DFT results

Crystal & Symmetry & Case & Theory & Remark & Highest-frequency Γ mode without LO–TO splitting [cm^-1] \\
\hline
VF5 & Cc & at 1 GPa & rVV10 & without LO-TO splitting & 798 \\
ε-tetramanganese nitride & - & at a pressure of 3 GPa & DFT-HSE06 & without LO-TO splitting & 580 \\
SrNi2Si2N & I4/mmm, #139 & - & MACE-MPA-0 (machine-learned potential) & without LO-TO splitting & 697 \\
LiLu2NbO6 & R3, #146 & cell parameters taken from LiSc2NbO6 & DFT-r2SCAN & without LO-TO splitting & 759 \\
AuH4WNS4 & I-4 & - & r²SCAN+D3(BJ) & without LO-TO splitting & 3380 \\
MgCd2HgTe4 & Pm, #6 & at a pressure of 4 GPa & DFT-HSE06 & without LO-TO splitting & 282 \\
ZrSn3Se8 & R-3m & - & rVV10 & without LO-TO splitting & 221 \\
ZnIn2SnO6 & R3, #146 & uniaxial strain ε = +1.2% along [0001] & DFT-r2SCAN & without LO-TO splitting & 631 \\